Simulation summary

crystal & case & method & remark & result \\
\hline
breaking of the Si-O bond in a cluster model of SiO2, Si(OH)2F-OSi(OH)3, on reaction with F⁻ in the aqueous phase & 6 additional explicit H₂O, etchant at 1 mol L⁻¹, associative reaction path & PBE0-D3(BJ)/SMD//B3LYP-D4 & this method missed its lab check & Gibbs energy of the reactant complex relative to the separated reactants (25 °C) -25.1 kJ/mol; Gibbs energy of the first transition state relative to the separated reactants (Si-F forms, 25 °C) 9.7 kJ/mol; Gibbs energy of the intermediate relative to the separated reactants (adduct, 25 °C) -16.7 kJ/mol; Gibbs energy of the second transition state relative to the separated reactants (Si-O breaks, 25 °C) 39.5 kJ/mol; Gibbs energy of the product complex relative to the separated reactants (25 °C) -6.7 kJ/mol \\
Si-O hydrolysis step in acidic wet etching of SiO2 (modeled by the Si(OH)2F-OSi(OH)3 cluster) with aqueous H3O⁺ & no added explicit waters, c(etchant) = 1 mol dm⁻³, via an associative pathway & ωB97M-V/SMD//B3LYP-D4 & this method missed its lab check; with so few waters the separated reactants lie too high, so the etchant seems too reactive & Gibbs energy of the reactant complex relative to the separated reactants (25 °C) -6.4 kJ/mol; Gibbs energy of the first transition state relative to the separated reactants (Si-O forms and H transfer, 25 °C) 85.7 kJ/mol; Gibbs energy of the intermediate relative to the separated reactants (adduct, 25 °C) 56.1 kJ/mol; Gibbs energy of the second transition state relative to the separated reactants (Si-O breaks and H transfer, 25 °C) 73.3 kJ/mol; Gibbs energy of the product complex relative to the separated reactants (25 °C) 42.7 kJ/mol \\
the aqueous cleavage of the Ga-N bond of GaCl2(H2O)-NHGa(OH)2(H2O) (a cluster model of GaN) by water & 3 further explicit waters, in pure water, hydrolysis & r²SCAN-D4/SMD//B3LYP-D4 & this method missed its lab check; includes the metal's uptake of water; the metal may hold too few waters; forms with a further bridge, which can be much lower, were left out & Gibbs energy of the reactant complex relative to the separated reactants (25 °C) -6.8 kJ/mol; Gibbs energy of the transition state relative to the separated reactants (Ga-N breaks, 25 °C) 42.1 kJ/mol; Gibbs energy of the product complex relative to the separated reactants (25 °C) -33.0 kJ/mol \\
ring opening of Si(OH)2O(SiH2O)2, a cluster model of strained SiO2, by H2PO4⁻ in aqueous solution at the Si–O bond of Si(OH)2-O & 3 additional explicit H₂O, etchant at 1 mol L⁻¹, associative reaction path & r²SCAN-D4/SMD//B3LYP-D4 & this method missed its lab check & Gibbs energy of the reactant complex relative to the separated reactants (25 °C) 4.2 kJ/mol; Gibbs energy of the first transition state relative to the separated reactants (Si-O forms, 25 °C) 32.7 kJ/mol; Gibbs energy of the intermediate relative to the separated reactants (adduct, 25 °C) 28.8 kJ/mol; Gibbs energy of the second transition state relative to the separated reactants (Si-O breaks and H transfer, 25 °C) 50.3 kJ/mol; Gibbs energy of the product complex relative to the separated reactants (25 °C) -12.1 kJ/mol \\
HF2⁻-mediated Si–N bond breaking in the Si(OH)3-NHSiH3 cluster model of silicon nitride in water & no added explicit waters, c(etchant) = 1 mol dm⁻³, via an associative pathway & ωB97M-V/SMD//B3LYP-D4 & this method missed its lab check; with so few waters the separated reactants lie too high, so the etchant seems too reactive & Gibbs energy of the reactant complex relative to the separated reactants (25 °C) -5.0 kJ/mol; Gibbs energy of the first transition state relative to the separated reactants (Si-F forms, 25 °C) 23.0 kJ/mol; Gibbs energy of the first intermediate relative to the separated reactants (adduct, 25 °C) 8.6 kJ/mol; Gibbs energy of the second transition state relative to the separated reactants (H transfer, 25 °C) 36.2 kJ/mol; Gibbs energy of the second intermediate relative to the separated reactants (adduct, 25 °C) 3.9 kJ/mol; Gibbs energy of the third transition state relative to the separated reactants (Si-N breaks, 25 °C) 6.4 kJ/mol \\
aqueous etch step in which water breaks the Ge-O bond of Ge(OH)3-OSiH3 (cluster model for SiGe oxide) & microsolvated by 6 additional waters, in pure water, associative channel & ωB97M-V/SMD//B3LYP-D4 & this method missed its lab check & Gibbs energy of the reactant complex relative to the separated reactants (25 °C) 13.9 kJ/mol; Gibbs energy of the first intermediate relative to the separated reactants (adduct, 25 °C) 23.8 kJ/mol; Gibbs energy of the second intermediate relative to the separated reactants (adduct, 25 °C) 39.5 kJ/mol; Gibbs energy of the third transition state relative to the separated reactants (H transfer, 25 °C) 44.0 kJ/mol; Gibbs energy of the third intermediate relative to the separated reactants (adduct, 25 °C) 40.3 kJ/mol; Gibbs energy of the fourth transition state relative to the separated reactants (Ge-O breaks, 25 °C) 40.9 kJ/mol \\
hydrolytic cleavage of the silicon–carbon bond in SiF3-CH2Si(OH)3 (a molecular model for SiC or SiCO) by H3O⁺ in aqueous acid & 3 additional explicit H₂O, etchant at 1 mol L⁻¹, associative reaction path & PBE0-D3(BJ)/SMD//B3LYP-D4 & this method missed its lab check; probably too high, as the hydronium must stay beside the bond & Gibbs energy of the reactant complex relative to the separated reactants (25 °C) 26.9 kJ/mol; Gibbs energy of the first transition state relative to the separated reactants (Si-O forms and H transfer, 25 °C) 108.3 kJ/mol; Gibbs energy of the intermediate relative to the separated reactants (adduct, 25 °C) 69.3 kJ/mol; Gibbs energy of the second transition state relative to the separated reactants (Si-C breaks and H transfer, 25 °C) 177.4 kJ/mol; Gibbs energy of the product complex relative to the separated reactants (25 °C) -37.0 kJ/mol \\
attack of OH⁻ on Si(CH2Cl)(CH3)2-OSiH3 (a cluster representing a silylated oxide or low-κ dielectric film) that breaks the Si–O bond in water & 3 additional explicit H₂O, etchant at 1 mol L⁻¹, associative reaction path & PBE0-D3(BJ)/SMD//B3LYP-D4 & this method missed its lab check & Gibbs energy of the reactant complex relative to the separated reactants (25 °C) 30.7 kJ/mol; Gibbs energy of the first transition state relative to the separated reactants (Si-O forms, 25 °C) 70.9 kJ/mol; Gibbs energy of the intermediate relative to the separated reactants (adduct, 25 °C) 59.9 kJ/mol; Gibbs energy of the second transition state relative to the separated reactants (Si-O breaks, 25 °C) 65.8 kJ/mol; Gibbs energy of the product complex relative to the separated reactants (25 °C) -0.7 kJ/mol \\
the aqueous cleavage of the Ta-O bond of TaO(OH)2-OTaO(OH)2 (a cluster model of Ta2O5) by acid hydrolysis with H3O⁺ & 3 further explicit waters, etchant at 1 mol/L, hydrolysis & PBE0-D3(BJ)/SMD//B3LYP-D4 & this method missed its lab check; includes the metal's uptake of water; the metal may hold too few waters; forms with a further bridge, which can be much lower, were left out & Gibbs energy of the reactant complex relative to the separated reactants (25 °C) -72.7 kJ/mol; Gibbs energy of the transition state relative to the separated reactants (Ta-O breaks, 25 °C) -10.0 kJ/mol; Gibbs energy of the product complex relative to the separated reactants (25 °C) -24.6 kJ/mol \\
breaking of the Zr-O bond by HF(aq) in zirconium silicate modeled as the cluster Zr(OSiH3)2(OH)-OSiH3 & 3 additional explicit waters, etchant concentration 1 mol/L, via initial coordination of the entering group to the metal & r²SCAN-D4/SMD//B3LYP-D4 & this method missed its lab check; includes the metal's uptake of water; the metal may hold too few waters; forms with a further bridge, which can be much lower, were left out & Gibbs energy of the reactant complex relative to the separated reactants (25 °C) -49.0 kJ/mol; Gibbs energy of the first transition state relative to the separated reactants (Zr-F forms, 25 °C) -4.7 kJ/mol; Gibbs energy of the first intermediate relative to the separated reactants (with the bond whole and a new group other than water on the metal, 25 °C) -67.2 kJ/mol; Gibbs energy of the second transition state relative to the separated reactants (2 H transfers, 25 °C) -43.4 kJ/mol; Gibbs energy of the second intermediate relative to the separated reactants (with the bond whole and a new group other than water on the metal, 25 °C) -43.2 kJ/mol; Gibbs energy of the third transition state relative to the separated reactants (Zr-O breaks, 25 °C) -15.4 kJ/mol \\
reaction of H3PO4 with Ge(OGeH3)(OH)2–OGeH3 (model compound for GeO2) that cleaves the Ge–O linkage in aqueous solution & 3 additional explicit H₂O, etchant at 1 mol L⁻¹, associative reaction path & ωB97M-V/SMD//B3LYP-D4 & this method missed its lab check & Gibbs energy of the reactant complex relative to the separated reactants (25 °C) 6.1 kJ/mol; Gibbs energy of the first intermediate relative to the separated reactants (adduct, 25 °C) 25.0 kJ/mol; Gibbs energy of the second intermediate relative to the separated reactants (adduct, 25 °C) 15.8 kJ/mol; Gibbs energy of the second transition state relative to the separated reactants (Ge-O breaks, 25 °C) 30.1 kJ/mol; Gibbs energy of the product complex relative to the separated reactants (25 °C) 11.2 kJ/mol \\
the aqueous oxidation of the Si-P bond of Si(OH)3-PH2 (a cluster model of phosphorus-doped silicon) by H2O2 & 3 further explicit waters, etchant at 1 mol/L, multistep oxidation & ωB97M-V/C-PCM//B3LYP-D4 & this method missed its lab check & Gibbs energy of the reactant complex relative to the separated reactants (25 °C) 17.0 kJ/mol; Gibbs energy of the intermediate relative to the separated reactants (adduct, 25 °C) 93.1 kJ/mol; Gibbs energy of the second transition state relative to the separated reactants (P-O forms, Si-P breaks, O-O breaks and 2 H transfers, 25 °C) 115.8 kJ/mol; Gibbs energy of the product complex relative to the separated reactants (25 °C) -414.2 kJ/mol \\
HO2⁻-mediated Si–H bond oxidation of the Si model cluster Si(SiH3)3–H in water & 1 extra explicit H2O, etchant concentration 1 mol/L, multi-step oxidative route & r²SCAN-D4/SMD//B3LYP-D4 & this method missed its lab check; with so few waters the separated reactants lie too high, so the etchant seems too reactive & Gibbs energy of the reactant complex relative to the separated reactants (25 °C) 27.5 kJ/mol; Gibbs energy of the intermediate relative to the separated reactants (adduct, 25 °C) 9.4 kJ/mol; Gibbs energy of the second transition state relative to the separated reactants (H-O forms, Si-H breaks and O-O breaks, 25 °C) 33.1 kJ/mol; Gibbs energy of the product complex relative to the separated reactants (25 °C) -410.5 kJ/mol \\
aqueous Ge-O scission with HF as the etching species (Ge(OH)3-OSiH3 cluster for SiGe oxide) & 4 additional explicit H₂O, etchant at 1 mol L⁻¹, associative reaction path & ωB97M-V/C-PCM//B3LYP-D4 & this method missed its lab check & Gibbs energy of the reactant complex relative to the separated reactants (25 °C) 31.2 kJ/mol; Gibbs energy of the first transition state relative to the separated reactants (Ge-F forms, 25 °C) 38.0 kJ/mol; Gibbs energy of the first intermediate relative to the separated reactants (adduct, 25 °C) 28.6 kJ/mol; Gibbs energy of the second transition state relative to the separated reactants (H transfer, 25 °C) 26.4 kJ/mol; Gibbs energy of the second intermediate relative to the separated reactants (adduct, 25 °C) 22.3 kJ/mol; Gibbs energy of the third transition state relative to the separated reactants (Ge-O breaks, 25 °C) 26.8 kJ/mol \\
Ge–Si bond oxidation by aqueous H2O2/HCl in the GeH2(OH)-SiH3 cluster model of SiGe & 3 more explicit waters, c(etchant) = 1 mol/L, etchant preassembled, oxidation in multiple steps & ωB97M-V/SMD//B3LYP-D4 & this method missed its lab check & Gibbs energy of the reactant complex relative to the separated reactants (25 °C) 7.0 kJ/mol; Gibbs energy of the first intermediate relative to the separated reactants (with the bond whole, 25 °C) 60.5 kJ/mol; Gibbs energy of the second intermediate relative to the separated reactants (with the bond broken and nothing in its place, 25 °C) 51.4 kJ/mol; Gibbs energy of the third transition state relative to the separated reactants (Ge-O forms, O-O breaks and H transfer, 25 °C) 87.2 kJ/mol; Gibbs energy of the product complex relative to the separated reactants (25 °C) -446.2 kJ/mol \\
aqueous cleavage of the Si-C bond of SiH-CH2 at a corner of the cage Si4(CH2)6, whose other corners bear H (a cluster model of SiC) by acid hydrolysis with H3O⁺ & 3 additional explicit water molecules, 1 M etchant, dissociative pathway & LC-ωPBE-D3(BJ)/SMD//B3LYP-D4 & this method missed its lab check; probably too high, as the hydronium must stay beside the bond & Gibbs energy of the reactant complex relative to the separated reactants (25 °C) 32.0 kJ/mol; Gibbs energy of the first transition state relative to the separated reactants (3 H transfers, 25 °C) 167.6 kJ/mol; Gibbs energy of the first intermediate relative to the separated reactants (with the bond whole, 25 °C) 162.4 kJ/mol; Gibbs energy of the second intermediate relative to the separated reactants (with the bond broken and nothing in its place, 25 °C) 179.6 kJ/mol; Gibbs energy of the product complex relative to the separated reactants (25 °C) -25.4 kJ/mol \\
cleavage of B-O in BF2-OSi(OH)3 (cluster model for borosilicate glass) by OH⁻/N(CH3)4⁺ in aqueous media & associative reaction path, 1 M etchant as a preformed complex, 3 added explicit waters & ωB97M-V/SMD//B3LYP-D4 & this method missed its lab check & Gibbs energy of the reactant complex relative to the separated reactants (25 °C) -28.6 kJ/mol; Gibbs energy of the first intermediate relative to the separated reactants (adduct, 25 °C) -120.0 kJ/mol; Gibbs energy of the second transition state relative to the separated reactants (3 H transfers, 25 °C) -18.1 kJ/mol; Gibbs energy of the second intermediate relative to the separated reactants (adduct, 25 °C) -23.2 kJ/mol; Gibbs energy of the third transition state relative to the separated reactants (B-O breaks, 25 °C) -22.8 kJ/mol; Gibbs energy of the product complex relative to the separated reactants (25 °C) -116.5 kJ/mol \\
Zn–Se bond oxidation in Zn(OH)(H2O)2-SeH (ZnSe cluster model) by aqueous Br2 & extra explicit H2O: 3, etchant: 1 mol/L, reaction type: multistep oxidation & PBE0-D3(BJ)/SMD//B3LYP-D4 & this method missed its lab check; includes the metal's uptake of water; the metal may hold too few waters & Gibbs energy of the reactant complex relative to the separated reactants (25 °C) -5.5 kJ/mol; Gibbs energy of the first transition state relative to the separated reactants (Se-Br forms, 25 °C) 1.2 kJ/mol; Gibbs energy of the intermediate relative to the separated reactants (with the bond whole and no new group other than water on the metal, 25 °C) -76.4 kJ/mol; Gibbs energy of the product complex relative to the separated reactants (25 °C) -133.1 kJ/mol \\
Si-C scission of SiF3-CH2OH by undissociated HF in water, modelling a low-k film before or after plasma exposure & 3 additional explicit H₂O, etchant at 1 mol L⁻¹, associative reaction path & PBE0-D3(BJ)/SMD//B3LYP-D4 & this method missed its lab check & Gibbs energy of the reactant complex relative to the separated reactants (25 °C) 20.3 kJ/mol; Gibbs energy of the first transition state relative to the separated reactants (Si-F forms and 2 H transfers, 25 °C) 30.0 kJ/mol; Gibbs energy of the intermediate relative to the separated reactants (adduct, 25 °C) -3.7 kJ/mol; Gibbs energy of the second transition state relative to the separated reactants (Si-O forms, Si-C breaks and 3 H transfers, 25 °C) 117.0 kJ/mol; Gibbs energy of the product complex relative to the separated reactants (25 °C) -104.9 kJ/mol \\
aqueous cleavage of the Ge-Ge bond of GeH3-GeH3 (a cluster model of germanium) by F⁻ with NH4⁺ & microsolvated by 3 additional H2O, c(preassociated etchant) = 1 mol/L, direct path without an adduct & ωB97M-V/SMD//B3LYP-D4 & this method missed its lab check & Gibbs energy of the reactant complex relative to the separated reactants (25 °C) 29.7 kJ/mol; Gibbs energy of the first intermediate relative to the separated reactants (with the bond broken and a new group on the center, 25 °C) 132.7 kJ/mol; Gibbs energy of the second intermediate relative to the separated reactants (with the bond broken and a new group on the center, 25 °C) 133.0 kJ/mol; Gibbs energy of the third transition state relative to the separated reactants (H transfer, 25 °C) 150.1 kJ/mol; Gibbs energy of the product complex relative to the separated reactants (25 °C) 59.8 kJ/mol \\
In-P hydrolysis step in acidic wet etching of InP (modeled by the In(OH)2(H2O)-PH2 cluster) with aqueous H3O⁺ & cluster-continuum, 1 added explicit waters, etchant at 1 M, hydrolysis path & r²SCAN-D4/SMD//B3LYP-D4 & this method missed its lab check; includes the metal's uptake of water; the metal may hold too few waters; with so few waters the separated reactants lie too high, so the etchant seems too reactive & Gibbs energy of the reactant complex relative to the separated reactants (25 °C) -54.5 kJ/mol; Gibbs energy of the first transition state relative to the separated reactants (2 H transfers, 25 °C) 36.6 kJ/mol; Gibbs energy of the intermediate relative to the separated reactants (with the bond whole and no new group other than water on the metal, 25 °C) -21.5 kJ/mol; Gibbs energy of the second transition state relative to the separated reactants (In-P breaks, 25 °C) 1.0 kJ/mol; Gibbs energy of the product complex relative to the separated reactants (25 °C) -1.9 kJ/mol \\
reaction of HF with Zn(OH)(H2O)2–TeH (model compound for ZnTe) that cleaves the Zn–Te linkage in aqueous solution & 3 additional explicit waters, etchant concentration 1 mol/L, via initial coordination of the entering group to the metal & PBE0-D3(BJ)/SMD//B3LYP-D4 & this method missed its lab check; includes the metal's uptake of water; the metal may hold too few waters & Gibbs energy of the reactant complex relative to the separated reactants (25 °C) -41.1 kJ/mol; Gibbs energy of the first transition state relative to the separated reactants (Zn-F forms, 25 °C) -2.8 kJ/mol; Gibbs energy of the intermediate relative to the separated reactants (with the bond whole and a new group other than water on the metal, 25 °C) -40.7 kJ/mol; Gibbs energy of the product complex relative to the separated reactants (25 °C) 4.8 kJ/mol \\
Si-Si bond of the SiGe cluster model Si(OH)3-Si(SiH3)2GeH3 undergoing oxidation by HO2⁻ in aqueous solution & extra explicit H2O: 3, etchant: 1 mol/L, reaction type: multistep oxidation & PBE0-D3(BJ)/SMD//B3LYP-D4 & this method missed its lab check & Gibbs energy of the reactant complex relative to the separated reactants (25 °C) -21.7 kJ/mol; Gibbs energy of the first transition state relative to the separated reactants (Si-O forms, 25 °C) 23.7 kJ/mol; Gibbs energy of the intermediate relative to the separated reactants (adduct, 25 °C) -1.7 kJ/mol; Gibbs energy of the second transition state relative to the separated reactants (Si-O forms, Si-Si breaks, O-O breaks and 2 H transfers, 25 °C) 18.3 kJ/mol; Gibbs energy of the product complex relative to the separated reactants (25 °C) -506.8 kJ/mol \\
cleavage of the Ge–Si bond by aqueous NH2O⁻ in the Ge(SiH3)3-SiH3 cluster model of SiGe & 3 extra explicit H2O, [etchant] = 1 M, direct route, no adduct & PBE0-D3(BJ)/SMD//B3LYP-D4 & this method missed its lab check & Gibbs energy of the reactant complex relative to the separated reactants (25 °C) 31.7 kJ/mol; Gibbs energy of the intermediate relative to the separated reactants (with the bond broken and a new group on the center, 25 °C) 127.4 kJ/mol; Gibbs energy of the second transition state relative to the separated reactants (Ge-O forms and H transfer, 25 °C) 144.3 kJ/mol; Gibbs energy of the product complex relative to the separated reactants (25 °C) 75.8 kJ/mol \\